The reaction O-H* + SnMe4 → O-SnMe3* + CH4 (first ligand exchange) on hydroxylated rutile-SnO2(110) carrying 4.7 terminal OH nm⁻² and 4.7 bridging OH nm⁻² (periodic surface cell, 1.29 nm²) was studied in rev-vdW-DF2//r2SCAN+rVV10 (remark: not checked against measurements; sensitive to the slab's thickness), where its reactant adsorption energy (negative if bound) equals -0.38 eV, its energy change on going from the separated reactants to the separated products equals -0.91 eV, its energy of reaction from isolated reactants to adsorbed products, before any product desorbs equals -1.08 eV and its energy cost of desorbing the gaseous product from the surface equals 0.17 eV. Within r2SCAN-D4/SMD//B3LYP-D4, TiO2 etching in water (cluster Ti(OH)3-OTi(OH)3, Ti-O bond broken by 2 HF) (3 additional explicit water molecules, 1 M preassociated etchant, incoming ligand binds to the metal first) (remark: this method missed its lab check; includes the metal's uptake of water; the metal may hold too few waters; forms with a further bridge, which can be much lower, were left out) is found to have a Gibbs energy change ΔG for forming the prereaction complex from the separated reactants at 25 °C of -20.7 kJ/mol, a G(TS1) − G(separated reactants) for Ti–F formation at 25 °C of -9.5 kJ/mol, a free-energy difference at 25 °C (first intermediate, with the bond intact and a non-water entering group attached to the metal, minus separated reactants) of -45.9 kJ/mol, a ΔG(separated reactants → transition state 2) for forming the Ti–F bond at 25 °C of -31.2 kJ/mol, a Gibbs energy of the 2nd intermediate with respect to the infinitely separated reactants at 25 °C (bond retained, new group other than water coordinated to the metal) of -86.7 kJ/mol and a ΔG(TS3, Ti–O cleavage) vs. separated reactants at 25 °C of -32.6 kJ/mol. Within HSE06, Pd_{Y} in Al3N4Y in Cm (atomically ordered alloy, each species in equilibrium with its pure elemental phase) (remark: a hybrid suits this metal reservoir poorly; not checked against measurements) is found to have a defect formation energy at the valence band maximum (q = -2) of 10.17 eV and a defect formation energy at the valence band maximum (q = -3) of 13.84 eV. Within HSE06, V_{Ge}-mediated Nb_{Ge} diffusion in argutite (GeO2) (path: the lowest for long-range travel along one line, charge -3) (remark: a rival form or path lies close; not checked against measurements) is found to have an activation volume for migration (positive when the barrier increases with pressure) of 8.0 Å3, a biaxial strain sensitivity of the activation energy for migration, (001) plane, tension positive of -177 meV/%, a min. dE_m/dε over orientations (uniaxial stress ∥ [100], tensile ε > 0) of -68 meV/% and a largest (most positive) strain coefficient of the migration energy among orientations, under uniaxial tension along [100] of -30 meV/%. Within ωB97M-V/C-PCM//B3LYP-D4, the oxidation of the Si–C bond of the SiC or SiCO cluster model Si(OH)2F–CH2SiH3 by CH₃C(O)OOH (aq) (3 extra explicit H2O, [etchant] = 1 M, multistep oxidation pathway) (remark: this method missed its lab check) is found to have a Gibbs energy change ΔG for forming the prereaction complex from the separated reactants at 25 °C of 20.9 kJ/mol, a G_rel of the intermediate (adduct, 25 °C, separated reactants as reference) of 73.1 kJ/mol and a Gibbs free energy change from the separated reactants to the product complex at 25 °C of -291.7 kJ/mol. Within r2SCAN+rVV10, the reaction O-H* + Si(OMe)4 + H2O → O-Si(OMe)3* + MeOH + H2O (first ligand exchange) on (101) face of α-cristobalite (SiO2) bearing 4.9 single silanols (≡Si–OH) per square nanometre (slab area 1.63 nm² per cell) is found to have a highest occupied orbital energy E_HOMO of the unreacted slab (vacuum level at zero) of -8.31 eV, a lowest unoccupied eigenvalue of the slab prior to the step (E_vac = 0) of -1.60 eV, an energy of the slab's highest occupied state with respect to vacuum after reaction and desorption of any gaseous byproduct of -7.28 eV and a vacuum-referenced LUMO level of the slab after the step and desorption of any gaseous product of -0.93 eV. Within ωB97M-V with measured sublimation enthalpies, the reaction Mo(CH2CHCH2)Cp(CO)2(g) + 1/5 NH3(g) → Mo(s) + 13/5 CH2CCH2(g) + 1/5 HCN(g) + 2 CO(g) (remark: this method missed its lab check) is found to have a ΔH(298 K) of reaction of 4.11 eV. Within HISS, the (Mg_{Ga}–Be_{Ga}) defect complex in GaN (total magnetic moment 1 μB for q = -1 and 0 μB for q = -2) (remark: the pair isn't bound at some charges; such values missed their lab check) is found to have a relaxation energy in charge state -1, from the equilibrium geometry of charge state -2 of 0.75 eV, a Huang–Rhys factor for lattice relaxation after the charge-state change -2 → -1, evaluated in charge state -1 of 16, a 1D effective phonon energy ħΩ, charge -1, -1/-2 CCD of 44 meV, a relaxation energy in charge state -2, from the equilibrium geometry of charge state -1 of 0.89 eV, a Huang–Rhys factor for lattice relaxation after the charge-state change -1 → -2, evaluated in charge state -2 of 16 and a 1D effective phonon energy ħΩ, charge -2, -1/-2 CCD of 50 meV. The band of the N-H stretch of NH bonded to two Si (2 modes per cell) at the reacting site after the step N-H* + Hf(NMe2)4 → N-Hf(NMe2)3* + HNMe2 on β-phase Si3N4 (10-10) surface with areal densities of 4.5 NH2/nm² and 4.5 NH/nm² (supercell cross-section 1.3 nm²) was studied in PBEsol (remark: the product may have lower forms), where its mean length of the bonds involved in the stretch equals 1.022 Å. Within PBEsol, S diffusion along the Σ5(210)[001] STGB in fcc Ir (remark: the same calculation in r2SCAN missed its lab check) is found to have a S–V pair migration energy along [001] (Ir sites) of 1.62 eV, a S–V pair migration energy along [1-20] (Ir sites) of 2.00 eV, an E_m(S_i) along [001], interstitial or interstitialcy of 1.19 eV and an E_m(S_i) along [1-20], interstitial or interstitialcy of 1.66 eV. Within RPBE//rev-vdW-DF2, the reaction CH3CH* → CH3C* + H* on Si/Ti-terminated Ti5Si3(0001) (remark: not checked against measurements; the program warned about an electronic state) is found to have a reaction energy relative to isolated adsorbed species, without coadsorbate interactions of -1.00 eV. Within HSE06, V_As near the interface of coherently strained In0.5Al0.5As on In0.5Ga0.5As(001) (at a depth of 3.7 Å in the In0.5Ga0.5As from interface 1, with 2 Ga + 2 In as nearest neighbors) (remark: one site in one model) is found to have a total spin magnetization in charge state -2 of 1 μ_B, a shortest Ga–In separation across the vacancy, charge state -2 of 2.74 Å and a largest local magnetic moment by Hirshfeld analysis, on Ga, charge state -2 of 0.17 μ_B. Within optB88-vdW//rev-vdW-DF2, the reaction PtCl2(CO)2* → PtCl2(CO)* + CO* on Si-terminated PtSi(011) (axes b < a < c) precovered with 3.8 N(CH3)2 per nm² (cell cross-section 1.58 nm^2) (remark: the same calculation in rev-vdW-DF2 missed its lab check on clean surfaces' barriers; an adsorbed state may be short-lived; it may split as it lands; DFT didn't follow the whole path) is found to have an activation energy from the adsorbed reactant of 0.39 eV. the transfer of one CH3CH(CH2)CH3 ligand from adsorbed Al(CH3CH(CH2)CH3)2(Me-amd) to the Al/Ru-terminated RuAl(110) surface to leave adsorbed Al(CH3CH(CH2)CH3)(Me-amd) (Me-amd: N,N'-dimethylacetamidinate) was studied in r2SCAN+rVV10//rev-vdW-DF2 (remark: this method puts whole depositions too far uphill; the slab's lower magnetic state isn't used), where its reaction energy relative to isolated adsorbed species, without coadsorbate interactions equals -0.44 eV. SiH3SiH2(ads) on O-precovered Ru(10-15) with an O areal density of 8.9 × 10^14 cm⁻² (cell cross-section 1.35 nm^2) was studied in rev-vdW-DF2 (remark: the layer rearranges into a higher form than its reference, and a lower one may exist; an adsorbate has partly split; an adsorbed state may be short-lived; the search may have missed a lower arrangement of the layer), where its shortest adsorbate-to-substrate Si–Ru bond distance equals 2.34 Å, its shortest adsorbate-to-substrate H–Ru bond distance equals 1.70 Å, its max. Si-H bond length (adsorbate) equals 1.76 Å and its adsorbate Si–Si bond length equals 2.78 Å. Within LDA, Hf0.5Zr0.5O2 (Pca2₁) (epitaxially strained to the (011) plane of the polar phase at -3% biaxial strain, in its own lowest-energy orientation, single Hf16Zr16O64 SQS) (remark: not checked against measurements) is found to have an energy relative to the polar orthorhombic Pca2_1 film of 0.0 meV per formula unit. Within harmonic transition-state theory on rev-vdW-DF2, the surface reaction CH3CH2CH3* → CH3CH2CH2* + H* over ZrSi2(021), Si-terminated, axes c < a < b (remark: this method missed its lab check on barriers; the barrier may be too low, as DFT didn't follow the whole path) is found to have a log10(k_1/s⁻¹), forward step, T = 200 °C of -0.6, a log10(k_1/s⁻¹), forward step, T = 300 °C of 1.5, a log10(k_1/s⁻¹), forward step, T = 400 °C of 3.0, a log10 of the reverse rate constant in s⁻¹ at 300 °C, per site at unit coverages of -4.5 and a log10 of the reactive sticking coefficient at 300 °C of -11.3. Within PBEsol + Kubo-Greenwood, randomly placed W atoms on Ti sites in TiN in Fm-3m (2.9 per 100 lattice sites, or 6% of the Ti sites, atoms at rest, averaged over directions) is found to have a residual electrical resistivity of 10.6 μΩ·cm and a specific residual resistivity of the defects ρ_0/c of 3.7 μΩ cm per % of sites. Migration of the Be interstitial in Ti in P63/mmc was studied in RPBE on r2SCAN geometries (remark: the same calculation in r2SCAN missed its lab check), where its highest transition-state energy, with the substitutional dopant as the zero of energy equals 1.80 eV. Ca on Al's site next to N on O's site in α-Al2O3 in R-3c (charge +1, spin 1/2, about C1 symmetry, nucleus: O with 3 Al at 1.85 to 2.13 Å, 2.18 Å from the atom with the most spin) was studied in HSE06 (remark: this charge is never the stable one), where its ¹⁷O principal hyperfine coupling constant (smallest in magnitude) equals -54.6 MHz, its oxygen-17 hyperfine interaction tensor eigenvalue with the middle absolute value equals -55.4 MHz, its ¹⁷O principal hyperfine coupling constant (largest in magnitude) equals -182 MHz and its core correction A_1c to the ¹⁷O Fermi-contact hyperfine coupling equals 34.9 MHz. Within harmonic transition-state theory on rev-vdW-DF2, the reaction Rh(cyclo[CH2CH2CHCHCH2CHCHCH])(EtCp)* → Rh(EtCp)* + cyclo[CH2CH2CHCHCH2CHCHCH]* on Rh(100) (remark: this method missed its lab check on barriers; close to its periodic image, so may depend on the cell's size; the barrier may be far too high, as the path may not begin at the reactant's lowest pose; the path may not begin at the reactant's pose; DFT didn't follow the whole path; the saddle is mainly another motion than the bond's breaking) is found to have a log10 of the reverse rate constant in s⁻¹ at 300 °C, per site at unit coverages of 2.2. an O vacancy near the interface of amorphous SiO2 on monolayer MoS2 (7.5 Å into the amorphous SiO2 from interface 1, at a site bonded to 2 Si, Fermi level at the VBM of monolayer MoS2, against O2 molecules) was studied in r2SCAN+rVV10 (remark: one site in one model; not checked against measurements), where its E_f (q = +1) equals 7.51 eV and its E_f (q = 0) equals 5.89 eV. Within PBEsol on HSE06 geometries, the (Sc_{Zr}–Nb_{Zr}) defect complex in monoclinic O2Zr (charge +1, spin 1/2, about C1 symmetry, nucleus: O with 2 Zr at 2.05 Å and 1 Sc at 2.14 Å, 2.7 Å from the atom with the most spin) (remark: a lower, rearranged state exists) is found to have an isotropic hyperfine parameter a for ¹⁷O of -5.77 MHz, an anisotropic ¹⁷O hyperfine coupling constant b (A∥ = a + 2b) of -13.7 MHz, an e²qQ/h for ¹⁷O of 1.23 MHz and a spin-up minus spin-down electron count in the atom's Voronoi cell of 0.089 electrons. An O atom (bonded to 2 In and 2 Ga at 1.86 to 2.35 Å) in amorphous In-Ga-Zn oxide (In:Ga:Zn = 1:3:2) (defect-free, quenched sample 6) was studied in r²SCAN (remark: such values missed their lab check; a learned potential made the glass), where its oxygen-17 quadrupolar coupling C_Q equals -3.33 MHz and its asymmetry η_Q of the quadrupole coupling tensor equals 0.85.